* the reaction AlH3(N(CH3)3)* → AlH2(N(CH3)3)* + H* on Al-terminated Al3Ti(110) precovered with 17.9 Ti per nm², 1.4 nm² cell: optB88-vdW//rev-vdW-DF2 (remark: the same calculation in rev-vdW-DF2 missed its lab check on clean surfaces' barriers; the surface itself rearranges; the program warned about an electronic state) E_a,app (from the gas-phase reactant) -4.14 eV, transition-state energy relative to that on the clean surface, both referenced to the gas phase -2.87 eV
* the reaction CH3OH* → CH2OH* + H* on Ru(0001) precovered with 1.9 (Cp) per nm², 1.59 nm² cell: rev-vdW-DF2 (remark: this method missed its lab check on clean surfaces' barriers; any barrier to entering the layer is left out) E_a,app (from the gas-phase reactant) 0.10 eV